Calculated properties

Calculations on marcasite-type FeP₂ ((001) biaxial strain, ε = +4.5%) with r2SCAN yield a CBM effective mass of 1.03 mₑ.
Calculations on h-BN (P6₃/mmc, #194) ((0001) in-plane biaxial strain of +2.4%, no out-of-plane cell relaxation) with r2SCAN yield a CBM effective mass of 0.54 mₑ.
Calculations on Ge₂HfTiO₆ (Amm2, #38) with r2SCAN (remark: doubtful) yield a CBM effective mass of 1.59 mₑ.
With LDA, we obtain for MnBr2 (C2/m) (+1.6% biaxial strain in the (001) plane, other dimensions held) (remark: doubtful) a CBM effective mass of 2.07 mₑ.
Calculations on RbKMg₂F₆ (Fm3̄m, #225) with vdW-DF2 yield a CBM effective mass of 0.50 mₑ.
With PBEsol, we obtain for α-CsSnBr₃ ((110) biaxial strain, ε = +1%) (remark: doubtful: the gap is so narrow that the bands may be inverted) a CBM effective mass of 0.07 mₑ.
With PBE, we obtain for HfZr₃O₈ (Amm2, #38) a CBM effective mass of 0.84 mₑ.
With PBEsol, we obtain for a two-dimensional structure of In₂GaAlSe₆ a CBM effective mass of 0.31 mₑ.
With PBEsol, we obtain for Al₄MgZnS₈ (F4̄3m, #216) a CBM effective mass of 0.40 mₑ.
Calculations on Sr₂HfSnO₆ (I4/m, #87) with LDA yield a CBM effective mass of 0.37 mₑ.
With AM05, we obtain for Ga₆AlP₃As₄ (R3m, #160) (-3% uniaxial strain parallel to [112̄0]) (remark: doubtful) a CBM effective mass of 0.19 mₑ.
With PW91, we obtain for SrBaF₄ (P4/mmm, #123) a CBM effective mass of 0.54 mₑ.
With PBEsol, we obtain for LaSnAlTiO₆ (F4̄3m, #216) a CBM effective mass of 1.09 mₑ.
With PBE, we obtain for AlTaO₄ (I4₁md, #109) a CBM effective mass of 1.22 mₑ.
With PBE, we obtain for a two-dimensional structure of ZrPtS₂Se₂ (+3.2% in-plane biaxial strain) (remark: doubtful: the k-points may have missed a band edge, or a crossing of bands) a CBM effective mass of 0.44 mₑ.
With PBEsol, we obtain for Sr₂TeSeO₆ (Pm, #6) (remark: doubtful) a CBM effective mass of 1.30 mₑ.